Crystal, Symmetry, Method, Result
calcium lanthanum copper germanide (CaLaCuGe), F4̄3m, DFT-r2SCAN, Ge 4s PDOS per atom integrated over occupied states 1.5; mean energy of the filled germanium 4s states measured from the Fermi level -8.27 eV; Ge 4p PDOS per atom integrated over occupied states 3.4; mean energy of the filled germanium 4p states measured from the Fermi level -1.99 eV
Ca2Cu5Ga5, Pmmm, DFT-r2SCAN, unscreened Drude plasma frequency ħω_p 5.24 eV; minimum unscreened plasma energy over polarizations 4.56 eV; energy of the lowest-lying plasmon 13.55 eV; −ε′/ε″ (633 nm) 0.35; solar absorptivity of the opaque material 32 %; daylight transmittance of a 10 nm film 24 %
Rb2CaCl3F, Immm, r2SCAN+rVV10, heat of formation -2.81 eV per atom
Sr4Cu3Au, Pmm2, DFT-r2SCAN, Cu–Cu nearest-neighbor distance 2.51 angstrom; Cu–Au nearest-neighbor distance 2.65 angstrom; Sr–Cu nearest-neighbor distance 3.11 angstrom; Sr–Au nearest-neighbor distance 3.24 angstrom
manganese hafnium titanium oxide (MnHfTiO₆), P4₂nm, r2SCAN+U, Mn 3d PDOS per atom integrated over occupied states 4.7; VBM-referenced center of mass of the occupied Mn 3d partial DOS -4.30 eV; Hf 5d PDOS per atom integrated over occupied states 1.6; VBM-referenced center of mass of the occupied Hf 5d partial DOS -3.77 eV; Ti 3d PDOS per atom integrated over occupied states 1.8; VBM-referenced center of mass of the occupied Ti 3d partial DOS -3.62 eV
zirconium tin selenide (Zr₅Sn₃Se), P6₃/mcm, DFT-r2SCAN, interband contribution to ε2 at 0.5 eV 55; interband contribution to ε2 at 0.75 eV 48; interband contribution to ε2 at 1 eV 31; interband contribution to ε2 at 1.25 eV 24; interband contribution to ε2 at 1.5 eV 20; interband contribution to ε2 at 2 eV 18
Mg8Pd2Au, C2/m, DFT-r2SCAN, heat of formation -0.43 eV per atom
KP₄N₇, Pnma, DFT-r2SCAN, stiffness matrix element C44 74.3 GPa; stiffness matrix element C55 99.7 GPa; stiffness matrix element C66 82.4 GPa
Rh-Pt-Bi compound RhPt₂Bi₄, C2/m, DFT-r2SCAN, interband contribution to ε2 at 0.5 eV 73; interband contribution to ε2 at 0.75 eV 60; interband contribution to ε2 at 1 eV 64; interband contribution to ε2 at 1.25 eV 40; interband contribution to ε2 at 1.5 eV 29; interband contribution to ε2 at 2 eV 20
PdPtAgIn, F-43m, DFT-r2SCAN, interband contribution to ε2 at 0.5 eV 62; interband contribution to ε2 at 0.75 eV 16; interband contribution to ε2 at 1 eV 6.9; interband contribution to ε2 at 1.25 eV 5.6; interband contribution to ε2 at 1.5 eV 8.4; interband contribution to ε2 at 2 eV 10
Hf-Pd-Pt-Al compound HfPdPtAl, F4̄3m, DFT-r2SCAN, unscreened Drude plasma frequency ħω_p 4.99 eV; energy of the lowest-lying plasmon 13.88 eV; −ε′/ε″ (633 nm) 0.38; solar absorptivity of the opaque material 43 %; daylight transmittance of a 10 nm film 46 %; mean imaginary part of the interband dielectric function from 800 to 2500 nm 33
Sr₂CrO₄Cl, Pbcm, r2SCAN+U, Bader volume averaged over Sr sites 17.2 Å3; Bader volume averaged over Cr sites 7.7 Å3; Bader volume averaged over Cl sites 32.8 Å3; Bader volume averaged over O sites 16.0 Å3
C10H6Br2O2, P21/c, r2SCAN+rVV10, Br 4p PDOS per atom integrated over occupied states 5.0; VBM-referenced center of mass of the occupied Br 4p partial DOS -1.97 eV
rubidium cerium gallium sulfide (RbCeGaS₄), P2₁/m, r2SCAN+rVV10, electric field gradient Vzz at Rb 2.57 ×10²¹ V/m²; η of the EFG at Rb 0.57; magnitude of CQ(Rb) 8.30 MHz; max. NQR freq. (Rb) 4.37 MHz; electric field gradient Vzz at Ga -3.21 ×10²¹ V/m²; η of the EFG at Ga 0.64
Pt-Ga-Al compound Pt₉GaAl₂, P4/mmm, DFT-r2SCAN, Pt–Al nearest-neighbor distance 2.73 angstrom; Pt–Pt nearest-neighbor distance 2.74 angstrom; Pt–Ga nearest-neighbor distance 2.75 angstrom
LiPbSeI, R3m, r2SCAN+rVV10, volume 28.3 A^3/atom
RbZn(SO₄)Cl, P2₁/c, DFT-r2SCAN, stiffness matrix element C11 37.4 GPa; stiffness matrix element C12 13.6 GPa; stiffness matrix element C13 10.2 GPa; stiffness matrix element C22 43.2 GPa; stiffness matrix element C23 15.1 GPa; stiffness matrix element C33 32.5 GPa
sodium manganese aluminum fluoride (NaMnAlF₆), P3̄1c, r2SCAN+U, volume 11.6 A^3/atom
K2UPuSe4, P2/m, DFT-HSE06, theoretical bandgap 0.84 eV
rubidium thorium oxide (Rb₂ThO₃), C2/m, r2SCAN + spin-orbit coupling, Eg (r2SCAN+SOC) 3.83 eV
CaIr2Al4, Pnma, DFT-r2SCAN, interband contribution to ε2 at 3 eV 8.7; interband contribution to ε2 at 5 eV 5.5
potassium silver mercury fluoride (K₃Ag₂HgF₉), C2/m, DFT-HSE06, theoretical minimum vertical gap between the valence and conduction bands 0.48 eV
Ta-Pd-Al compound TaPd₈Al₂, Immm, DFT-r2SCAN, stiffness matrix element C44 78.3 GPa; stiffness matrix element C55 88.2 GPa; stiffness matrix element C66 87.8 GPa
La₃NSe₃, Pnma, r2SCAN+rVV10, energy offset between the first and second valence bands 0.05 eV